DFT results

Formula; Space group; Case; Functional; Remark; ΔEf [eV per atom]
Cd2Sn2SiO8; C2/m, monoclinic; -; PBEsol+D3(BJ); -; -1.6
Zr2Sn2S7Se; P3m1, trigonal; -; r2SCAN+D3(BJ); -; -1.2
Hg2Pb2SSe3; P3m1, trigonal; -; r2SCAN; -; -0.3
indium gallium arsenide (InGaAs2); P3m1, trigonal; -; r2SCAN; -; -0.4
Zr4S6SeTe; P3m1, trigonal; -; LDA; doubtful: it includes the strain energy of another functional's geometry; -1.7
SrCoZnGa2; P4/mmm; -; HSE06; doubtful: it includes the strain energy of another functional's geometry; -0.2
calcium zinc aluminum silicide (Ca2Zn4AlSi3); C222, orthorhombic; -; PET-OMat-S (machine-learned potential); -; -0.2
MgZnSiO4; Cm, monoclinic; -; PBEsol; -; -2.2
SrLaScO4; I4mm; -; PBEsol; -; -3.3
Cs4AuH3; Fmmm; Fmm2 order; r2SCAN; -; -0.3
Ti7Mo6 intermetallic; R-3m, rhombohedral; -; SevenNet-l3i5 (machine-learned potential); -; -0.1
C16H8Br2N2O2; P2_1/c, monoclinic; -; r2SCAN+D3(BJ); -; -0.1